Au6InSb [Pmm2], +3% uniaxial strain along [100], other dimensions held by LDA (remark: doubtful: the k-mesh, or the interpolation on it, may be too coarse) → DOS near E_F (about ±0.2 eV) 0.313 states/eV per atom
AlIn3Sb4 [#123] by r2SCAN → volume 27.2 Å^3/atom
GaAu3Sr [#129] by HSE06 → volume 22.6 Å^3/atom
SnTi2Zn2O8 [#12] by LC-ωPBE → θ_D from elastic constants 416.6 K
CdPb4SeTe4 [#139] by WC → volume 31.7 Å^3/atom
Pd8Zr3La3 [#146] by r2SCAN → DOS near E_F (about ±0.4 eV) 0.640 states/eV per atom
HgLi2GeS2Se2 [#42], +2% biaxial strain in the (001) plane by r2SCAN → computed minimum direct band gap 1.420 eV
Sn4PtS8Se2 [#156] by rev-vdW-DF2 → formation energy -0.47 eV atom⁻¹
SnSc2ZnO6 [#146] by r2SCAN → hole effective mass (harmonic mean over directions) 1.929 m_0, median optical transition energy 8.530 eV
In3LuC3 [#194] by HISS → computed band gap 1.52 eV
C4H10Se [#1], +1.5% biaxial strain in the (010) plane by r²SCAN+D3(BJ) → hole effective mass (harmonic mean over directions) 4.165 m_0
TiSnBa2O6 [#123], started as P4/mmm by r2SCAN → computed band gap 2.97 eV
Sn5STe4 [#12] by PET-MAD-S 1.6 (machine-learned potential) → frequency of the lowest Γ-point optical mode (negative values denote imaginary frequencies) -59.38 cm⁻¹
hafnia (HfO2) [#61] by HSE06 → computed minimum direct band gap 5.999 eV [experiment: HfO2 (phase not stated): smallest direct gap = 5.9 eV]
Cu2Ta [#227] by OFR2 → computed band gap 0.00 eV
GaIn3As3Sb [#123] by r2SCAN → power reflection coefficient at 589 nm 63.40 %, index of refraction n for 589 nm light 4.535, index of refraction n for 193 nm light 1.130, extinction coefficient κ (λ = 193 nm) 1.840
3R-niobium disulfide by MS2 → power reflection coefficient at 589 nm 25.58 %, index of refraction n for 589 nm light 3.020, extinction coefficient κ (λ = 589 nm) 0.271, index of refraction n for 193 nm light 1.972, extinction coefficient κ (λ = 193 nm) 2.133
Ag6Rh [#139] by PBEsol → volume 16.1 Å^3/atom
Cd3ZnS3Te [P3m1] by HSE06 → volume 26.3 Å^3/atom
CaLa3Ni2Si2 [P1] by r2SCAN → computed band gap 0.00 eV
Ba2Nb5O9 [P4/mmm] by HSE06 → computed band gap 0.00 eV
TiMo2 [Fd-3m] by LAK → volume 17.5 Å^3/atom
SnAu5Mg [#123] by HSE06 → volume 19.5 Å^3/atom
NbHfCS [#186] by RPA@r²SCAN → ΔE relative to the P-6m2 configuration 3.768 meV/atom